Crystal  Space group  Method  Result
HgI₆Ta  C2/m, #12  r2SCAN+rVV10  electron mass (along [101]) 0.12 m_e; electron mass (along b) 8.3 m_e; electron mass (along [10−1]) 16 m_e
F₆IrZn  R3̄, #148  r2SCAN meta-GGA  electron mass (in the ab plane) 37 m_e; electron mass (along c) 10 m_e
AlCu₂InS₂Se₂  C2, #5  r2SCAN meta-GGA  electron mass (at 4° from the normal to the bc plane) 0.15 m_e; electron mass (at 4° from c) 0.17 m_e; electron mass (along b) 0.18 m_e
AcNd₂Rb₃Se₆  C2/m, #12  r2SCAN+rVV10  electron mass (along b) 0.49 m_e; electron mass (at 8° from a) 0.52 m_e; electron mass (at 8° from the normal to the ab plane) 0.70 m_e
CH₆N₈O₅  P2₁/m, #11  r2SCAN+rVV10  electron mass (along b) 18 m_e; electron mass (along a) 18 m_e
BaF₅V  P2₁2₁2₁, #19  r2SCAN+U  electron mass (along b) 13 m_e
Li₂Na₂Se₄Zr  C2/m, #12  r2SCAN meta-GGA  electron mass (along b) 0.25 m_e; electron mass (along c) 0.59 m_e
MgO₄PdZn  Imma, #74  r2SCAN meta-GGA  electron mass (along a) 0.69 m_e; electron mass (along b) 0.73 m_e; electron mass (along c) 0.86 m_e
LiZr2(AsO4)3  R-3c  r2SCAN meta-GGA  electron mass (in the ab plane) 2.1 m_e; electron mass (along c) 2.0 m_e
Al₂Cl₈GaTl  P3̄m1, #164  r2SCAN+rVV10  electron mass (in the ab plane) 0.62 m_e; electron mass (along c) 8.0 m_e
Ge₂Se₂SnTe  Cmc2₁, #36  r2SCAN+rVV10  electron mass (along a) 0.31 m_e; electron mass (along b) 0.39 m_e; electron mass (along c) 0.63 m_e
PoS₈Sn₃  R3̄m, #166  r2SCAN+rVV10  electron mass (in the ab plane) 0.41 m_e; electron mass (along c) 0.61 m_e
SiS  Cmc21  r2SCAN+rVV10  electron mass (along c) 0.14 m_e; electron mass (along a) 0.58 m_e; electron mass (along b) 2.7 m_e
SiBrCl  Cc  r2SCAN+rVV10  electron mass (along c) 0.17 m_e; electron mass (normal to the bc plane) 2.8 m_e
KBaSiO3(OH)  P21  r2SCAN meta-GGA  electron mass (at 15° from c) 0.47 m_e; electron mass (along b) 0.50 m_e; electron mass (at 15° from the normal to the bc plane) 0.51 m_e
GaMgO₄V  P4₁22, #91  r2SCAN+U  electron mass (in the ab plane) 3.4 m_e; electron mass (along c) 12 m_e
Nb₂O₆V  P4₂/mnm, #136  r2SCAN+U  electron mass (in the ab plane) 6.7 m_e; electron mass (along c) 1.0 m_e
FeGa₂SSe₃  P1, #1  r2SCAN meta-GGA  electron mass (at 18° from [10−1]) 1.4 m_e; electron mass (at 7° from a) 2.9 m_e; electron mass (at 3° from the normal to the ac plane) 18 m_e
Ag₂CeNa₂S₄  C2/m, #12  r2SCAN meta-GGA  electron mass (along b) 12 m_e
Cl₆InRh  C2, #5  r2SCAN+rVV10  electron mass (at 6° from [101]) 1.3 m_e; electron mass (along b) 4.9 m_e; electron mass (at 5° from [10−1]) 17 m_e
BrI₃Sc₂  C2/m, #12  r2SCAN+rVV10  electron mass (along b) 0.72 m_e; electron mass (at 2° from the normal to the ab plane) 22 m_e
Cm₄TiO₄Se₄  C2/m, #12  r2SCAN meta-GGA  electron mass (along b) 0.26 m_e; electron mass (at 13° from a) 4.9 m_e; electron mass (at 13° from the normal to the ab plane) 45 m_e
CsRbSe₂  P6̄2m, #189  r2SCAN+rVV10  electron mass (in the ab plane) 1.8 m_e; electron mass (along c) 0.20 m_e
Cs2Zn2S3  C2/m  r2SCAN+rVV10  electron mass (at 10° from a) 0.25 m_e; electron mass (along b) 0.27 m_e; electron mass (at 10° from the normal to the ab plane) 0.50 m_e